DFT results

| Crystal | Space group | Theory | Result |
|---|---|---|---|
| YCoIr | Imma, no. 74 | DFT (r2SCAN) | lightness in the CIE L*a*b* color space 80; a* 1; CIELAB b* 0.00; CIE 1976 a,b chroma 1 |
| Co2NiPt3 | Cmmm, no. 65 | DFT (r2SCAN) | 44 component of the elastic stiffness tensor in Voigt notation 123 GPa; 55 component of the elastic stiffness tensor in Voigt notation 123 GPa; 66 component of the elastic stiffness tensor in Voigt notation 170 GPa |
| Sr2Au6Sn3 | P-62m, no. 189 | DFT (r2SCAN) | C_abs/V of a small sphere in water (400–700 nm) 23 μm²/μm³; C_abs/V of a small sphere in water (700–1350 nm) 5.2 μm²/μm³ |
| C4H4Br4O4Pb3 | Pbcn, no. 60 | r2SCAN+rVV10 | hole effective mass along [100] 1.4 m_0; hole effective mass along c 1.6 m_0; m*_h,b 5.2 m_0 |
| ScPd7Ge2 | I4/mmm, no. 139 | DFT (r2SCAN) | interband contribution to ε_2 at 0.5 eV 61; interband contribution to ε_2 at 0.75 eV 31; interband contribution to ε_2 at 1 eV 18; interband contribution to ε_2 at 1.25 eV 20; interband contribution to ε_2 at 1.5 eV 24; interband contribution to ε_2 at 2 eV 25 |
| yttrium oxyorthogermanate | Pnma, no. 62 | DFT (r2SCAN) | 44 component of the elastic stiffness tensor in Voigt notation 105 GPa; 55 component of the elastic stiffness tensor in Voigt notation 68.7 GPa; 66 component of the elastic stiffness tensor in Voigt notation 90.7 GPa |
| Ba2PtZn3Ge4 | P-4m2, no. 115 | DFT (r2SCAN) | atomic volume 21.5 Å3/atom |
| Ag7Al | P4/mmm | DFT (r2SCAN) | average atomic basin volume of silver from Bader analysis 17.7 Å^3; average atomic basin volume of aluminum from Bader analysis 11.9 Å^3 |
| Y4Mg | R-3m, no. 166 | DFT (r2SCAN) | magnetisation μ_0M 0.087 T; electron spin polarisation at ε_F 24 % |
| Ba5Pd2In | I4/mcm, no. 140 | DFT (r2SCAN) | formation energy per atom -0.49 eV per atom |
| Rb2NaBi | P6_3/mmc, no. 194 | r2SCAN+rVV10 | minimum sodium–bismuth bond distance d_min 3.34 Å; minimum Rb–Rb interatomic distance 3.86 Å |
| C12H11BrO4 | P-1, no. 2 | r2SCAN+rVV10 | principal component of the electric field gradient at the bromine site 69.0 ×10²¹ V/m²; EFG asymmetry (Br) 0.01; absolute value of eQV_zz/h at the bromine nucleus 515 MHz; highest zero-field quadrupole resonance frequency of the Br nuclei 258 MHz |
| Ti2Ta4Ga3C3 | C2/c, no. 15 | DFT (r2SCAN) | PDOS(E_F) of titanium 3d orbitals per eV per atom of Ti 0.53; PDOS(E_F) of tantalum 5d orbitals per eV per atom of Ta 0.43; PDOS(E_F) of gallium 4s orbitals per eV per atom of Ga 0.006; PDOS(E_F) of gallium 4p orbitals per eV per atom of Ga 0.14; PDOS(E_F) of carbon 2p orbitals per eV per atom of C 0.052 |
| GaCrTi3Se8 | R3m, no. 160 | r2SCAN shifted to the HSE06 gap | refractive index for 589 nm light polarised normal to the c axis 3.64; n_c(589 nm) 3.36 |
| SrPaO2N | I4/mcm | DFT (r2SCAN) | conduction-band effective mass 6.30 m_0 |
| BaAg9Zn3 | C2/m, no. 12 | DFT (r2SCAN) | 11 component of the elastic stiffness tensor in Voigt notation 128 GPa; 12 component of the elastic stiffness tensor in Voigt notation 55.6 GPa; 13 component of the elastic stiffness tensor in Voigt notation 61.5 GPa; 22 component of the elastic stiffness tensor in Voigt notation 96.8 GPa; 23 component of the elastic stiffness tensor in Voigt notation 66.5 GPa; 33 component of the elastic stiffness tensor in Voigt notation 104 GPa |